Computed values

isolated Ru adatom on W(110) under 1.5% biaxial tensile strain
functional: r2SCAN+rVV10
nearest W neighbor distance at the minimum-energy binding site: 2.40 Å
height above the topmost atom of the clean surface at the most stable adsorption site: 1.77 Å
atoms-in-molecules (AIM) charge at the lowest-energy site: -0.66 e
size of the adatom's Hirshfeld spin moment at its lowest-energy binding site: 0.00 μ_B